Computed values

Task: estimate the HSE06 (relaxed in HSE06) + transition-state theory with r²SCAN prefactors result for interstitial hydrogen in amorphous indium tin zinc oxide (In:Sn:Zn = 4:1:1) (150-atom sample no. 2) (remark: a learned potential made the glass; the activation energy is too high, to judge by measurements on In-Ga-Zn oxides).
Answer: log10 diffusion coefficient (cm²/s) of the defect with charge +1 at T = 100 °C -16.7, log10 diffusion coefficient (cm²/s) of the defect with charge +1 at T = 200 °C -13.4, log10 diffusion coefficient (cm²/s) of the defect with charge +1 at T = 300 °C -11.3 and log10 diffusion coefficient (cm²/s) of the defect with charge +1 at T = 400 °C -9.9

Task: estimate the HSE06 (relaxed in HSE06) + transition-state theory with r²SCAN prefactors result for interstitial hydrogen in amorphous indium gallium zinc oxide (In:Ga:Zn = 2:2:1) (168-atom sample no. 7) (remark: a learned potential made the glass; the activation energy is too high, to judge by measurements).
Answer: log10 diffusion coefficient (cm²/s) of the defect with charge +1 at T = 100 °C -15.5, log10 diffusion coefficient (cm²/s) of the defect with charge +1 at T = 200 °C -12.5, log10 diffusion coefficient (cm²/s) of the defect with charge +1 at T = 300 °C -10.7 and log10 diffusion coefficient (cm²/s) of the defect with charge +1 at T = 400 °C -9.4

Task: estimate the HSE06 (relaxed in HSE06) + transition-state theory with r²SCAN prefactors result for H interstitial in an amorphous In-Sn mixed oxide (In:Sn = 9:1 by moles of metal) (153-atom sample no. 2) (remark: a learned potential made the glass; the activation energy is too high, to judge by measurements on In-Ga-Zn oxides).
Answer: log10 diffusion coefficient (cm²/s) of the defect with charge +1 at T = 100 °C -15.9, log10 diffusion coefficient (cm²/s) of the defect with charge +1 at T = 200 °C -12.8, log10 diffusion coefficient (cm²/s) of the defect with charge +1 at T = 300 °C -10.9 and log10 diffusion coefficient (cm²/s) of the defect with charge +1 at T = 400 °C -9.5

Q: What does HSE06 (relaxed in HSE06) + transition-state theory with r²SCAN prefactors give for H_i in a-InGaZnO4 (mean over samples) (remark: a learned potential made the glass; the activation energy is too high, to judge by measurements)?
A: The log10 diffusion coefficient (cm²/s) of the defect with charge +1 at T = 100 °C is -18.3, the log10 diffusion coefficient (cm²/s) of the defect with charge +1 at T = 200 °C is -14.8 and the log10 diffusion coefficient (cm²/s) of the defect with charge +1 at T = 300 °C is -12.4.